derived from the RPA on formation and cohesion (on PBEsol's orbitals) predicts that LiSr2Mg2N3 (space group P6_3/mmc) has a formation energy per N atom by the RPA of -1.86 eV.
derived from the RPA on formation and cohesion (on PBEsol's orbitals) predicts that Li4Ca3Si2N6 (space group C2/m) has a formation energy per N atom by the RPA of -2.65 eV.
derived from the RPA on formation and cohesion (on PBEsol's orbitals) predicts that Sr2AuN (space group Cmcm) has a formation energy per N atom by the RPA of -2.65 eV.
derived from the RPA on formation and cohesion (on PBEsol's orbitals) predicts that LaB2N3 (space group Cm) has a formation energy per N atom by the RPA of -2.55 eV.
derived from the RPA on formation and cohesion (on PBEsol's orbitals) gives Li5Ni3N3 (space group P-62m) a formation energy per N atom by the RPA of -1.19 eV.
derived from the RPA on formation and cohesion (on PBEsol's orbitals) gives BeSiN2 (space group Cmmm) a formation energy per N atom by the RPA of -2.52 eV.
derived from the RPA on formation and cohesion (on PBEsol's orbitals) gives MgSiN2 (space group R-3m) a formation energy per N atom by the RPA of -2.03 eV.
derived from the RPA on formation and cohesion (on PBEsol's orbitals) predicts that ordered Na0.5Li2.5BN2 (space group Cmcm) has a formation energy per N atom by the RPA of -2.52 eV.